Simulation summary

When the (10-10) facet of ScPtSn (space group P63mc, no. 186) (film 7.8 angstroms in thickness) is calculated with DFT-r2SCAN, the WF is 4.7 eV.
We ran PET-OMat-S (machine-learned potential) on the (110) facet of NbCoNiAl (space group F-43m, no. 216) (film 4.2 angstroms in thickness) and found that its surface energy γ is 1.8 J m-2.
We ran PBEsol+DMFT on the (100) facet of TiCrN (space group P4/nmm, no. 129) (film 4.4 angstroms in thickness) and found that its calculated Eg is 0.0 eV.
When ZnBiInS4 (space group Imma) is calculated with DFT-PBEsol, the calculated maximum bandgap in the neighbourhood of the Fermi energy is 0.418 eV and the calculated E_LUMO − E_HOMO is 0.418 eV.
We ran DFT-r2SCAN on substitutional C on the N site (site 5 of 7) in Al3B4N7 (space group R3m, no. 160) (C doping level: 4.76%) and found that its calculated maximum bandgap in the neighbourhood of the Fermi energy is 1.869 eV and its calculated E_LUMO − E_HOMO is 0.000 eV.
When the (101) facet of Co2PtNi2Al5 (space group P4/mmm, no. 123) (film 5.5 angstroms in thickness) is calculated with SevenNet-l3i5 (machine-learned potential), the surface energy γ is 1.9 J m-2.
We ran PET-OMAD-S (machine-learned potential) on a neutral Y vacancy defect (18-fold site) in YNi2Al3 (space group P6/mmm, no. 191) (36 atoms per supercell, pure elements as reference) and found that its formation energy is 3.8 eV.
We ran mBEEF on a neutral Ir vacancy in Fe3Ir (space group Fm-3m) (32-atom cell, Ir-rich) (remark: doubtful: it includes the strain energy of another functional's geometry) and found that its formation energy is 2.8 eV.
Experiment gives undoped BeTe (F-43m) a band gap of 2.8 eV (indirect). When Sn substituting for Te in BeTe (space group F-43m) (1 in 27) is calculated with DFT (LDA) (remark: doubtful: the moment doesn't fit the electron count, so bands are partly filled on this k-mesh), the calculated maximum bandgap in the neighbourhood of the Fermi energy is 1.116 eV and the calculated E_LUMO − E_HOMO is 0.000 eV.
When a neutral Hf vacancy defect (next to 6 S) in Hf2Sn3S4Se6 (space group P3m1, no. 156) (45-atom simulation cell) is calculated with DFT-r2SCAN, the calculated E_LUMO − E_HOMO is 0.018 eV.
When the (001) facet of ZrPtGa2 (space group Pnma, no. 62) (film 4.9 angstroms in thickness) is calculated with vdW-DF3-opt2, the DOS within ~0.2 eV of EF is 0.598 states/eV per atom.
We ran DFT-HSE06 on a neutral W-on-Al antisite (next to 8 Al, 2 Nb and 2 Ta) in TaNbWAl9 (space group Fmm2) (36-atom cell) and found that its DOS within ~0.4 eV of EF is 0.292 states/eV per atom.
We ran PBEsol+DMFT on Nb2MoVS8 (space group P-6m2, no. 187) and found that its largest long-lived d-shell local moment in the paramagnetic state is 0.545 μB and its instantaneous d-shell moment (maximum over sites) is 1.828 μB.
When substitutional Ir on the Rh site (site 1 of 5) in Rh12CoNi3 (space group P4/mmm, no. 123) (Ir doping level: 8.33%) is calculated with DFT-r2SCAN (remark: doubtful), the total magnetic moment per cell is 10.34 μB.
We ran OFR2 on a neutral Ba vacancy defect in BaPdAgSb2 (space group P4/nmm, no. 129) (30 atoms per supercell, pure elements as reference) (remark: doubtful: it includes the strain energy of another functional's geometry) and found that its formation energy is 4.3 eV.
We ran DFT-HSE06 on ordered Hf0.5Zr0.5SnS4 (space group C2/m, no. 12) and found that its calculated maximum bandgap in the neighbourhood of the Fermi energy is 1.185 eV and its calculated E_LUMO − E_HOMO is 1.185 eV.